DFT results

r2SCAN meta-GGA predicts that Nb3Co3Ir2 (Pmmm) has a formation enthalpy of -0.26 eV atom⁻¹.
r2SCAN+rVV10 gives monoclinic Rb$_{3}$La$_{2}$PuS$_{6}$ (C2/m) a formation enthalpy of -2.11 eV atom⁻¹.